DFT results

Crystal	Space group	Method	Remark	Formation energy per atom [eV per atom]	observed
H₂PdZr₂	#139	r2SCAN	-	-0.60	-
ordered Mg₀.₂Zn₀.₈S₀.₈Te₀.₂	#160	r²SCAN+rVV10+SOC	doubtful: it includes the strain energy of another functional's geometry	-1.00	-
W6PdIr	Pm-3	PET-OMat-S (machine-learned potential)	-	0.11	-
BeC₂Mg₃	#224	RPA@r²SCAN	-	0.21	-
ErO₈P₂Sc	#119	MACE-MPA-0 (machine-learned potential)	-	-3.14	-
CuGe₂Mg₃Sc₃	#189	vdW-DF-C09	doubtful: it includes the strain energy of another functional's geometry	-0.53	-
CoIr₄Ru₄	#139	HSE06	doubtful: it includes the strain energy of another functional's geometry	0.11	-
ordered Sr₂Al₀.₅Ga₂.₅	#38	BLYP	doubtful: it includes the strain energy of another functional's geometry	-0.55	-
AgAuSc	#129	r2SCAN	-	-0.62	-
Co6Pd	I4/mmm	r2SCAN	-	0.01	-
AsCTi₂	#166	BEEF-vdW	doubtful: it includes the strain energy of another functional's geometry	-0.80	-
Cu₂Pd₅Sb	#139	r²SCAN+SOC	doubtful: it includes the strain energy of another functional's geometry	-0.27	-
Ir₅Ta₄	#139	LDA	doubtful: it includes the strain energy of another functional's geometry	-0.58	-
HfSn3S5Se3	Pm	r²SCAN+D3(BJ)	-	-0.81	-
ordered KTa₀.₅Nb₀.₅O₃	#225	RPA@r²SCAN	-	-2.78	-
ordered Mg₀.₄Cd₀.₆S₀.₈Se₀.₂	#160	HSE06	-	-1.08	-
Pd₂Pt₈Rh	#12	r²SCAN+D3(BJ)-ATM	-	-0.02	-
Cd₂S₂SeTe₃Zn₄	#5	r²SCAN+SOC	doubtful: it includes the strain energy of another functional's geometry	-0.51	-
NbMnIrAl	F-43m	PET-OMat-S (machine-learned potential)	-	-0.54	-
zircon-type AsHoO₄	-	r2SCAN	doubtful: it includes the strain energy of another functional's geometry	-2.54	-
AgMgSrZn	#160	BEEF-vdW	doubtful: it includes the strain energy of another functional's geometry	-0.20	-
Ag₅AuCu₂	#25	LDA	doubtful: it includes the strain energy of another functional's geometry	0.05	-
ordered In₀.₂Al₀.₈As₀.₂Sb₀.₈	#44	PBEsol	-	-0.14	-
Zn3Al2Se6	R3	r²SCAN-L	doubtful: it includes the strain energy of another functional's geometry	-0.87	-
AsPVW	#31	LDA	doubtful: it includes the strain energy of another functional's geometry	-0.48	-
AsBiCdO₅	#2	LAK	doubtful: it includes the strain energy of another functional's geometry	-1.55	-
In₂Pt	#225	PET-OMat-S (machine-learned potential)	-	-0.49	-
Co₂Ir₂Ru	#166	BEEF-vdW	doubtful: it includes the strain energy of another functional's geometry	0.12	-
HfNiGe	P63mc	PET-OMat-S (machine-learned potential)	-	-0.72	-
RuCuZn2	R-3m	PBEsol	-	0.01	-
α-Zn3P2	P42/nmc	BEEF-vdW	doubtful: it includes the strain energy of another functional's geometry	-0.19	formation enthalpy = -165.3 kJ/mol (298 K)
RbVN2	I-42d	vdW-DF-cx	-	-1.15	-